* intermetallic ThPdSn (F-43m): PBEsol calculated band-gap energy 0.3 eV
* GaAlSb2 (gallium aluminum antimonide) (R3m): SCAN calculated band-gap energy 0.2 eV
* PtS2Se2Zr (P3m1): HSE06 calculated band-gap energy 0.8 eV
* intermetallic PtAu (Pm): PBEsol calculated band-gap energy 0.0 eV; vs experimental value: Au0.5Pt0.5 (alloy): band gap = 0 eV (metallic, no gap)
* PbO (lead oxide), isolated sheet: PW91 calculated band-gap energy 2.7 eV
* Co2NiSi6 (cobalt nickel silicide) (P-3m1), -0.5% equibiaxial strain in (0001): r2SCAN+rVV10 calculated band-gap energy 0.0 eV
* cuprite (Cu2O): GW (G0W0 from PBEsol) calculated band-gap energy 1.3 eV; vs experimental value: band gap = 2.0 eV (0 K)
* In2AuSb3 (indium gold antimonide) (Cm), Cm ordering: LAK calculated band-gap energy 0.0 eV
* La2AlGaS6 (P4/mmm): AM05 calculated band-gap energy 0.0 eV
* intermetallic Hf3Ni4 (R-3), constrained to the Ti3Ni4 lattice: LDA calculated band-gap energy 0.0 eV
* intermetallic TiCuAl2 (Imm2), uniaxial [010] strain of +1.5%: PBE calculated band-gap energy 0.0 eV
* La2Zr2O7 (Fd-3m), -0.8% uniaxial strain along [001]: HSE06@PBE calculated band-gap energy 5.7 eV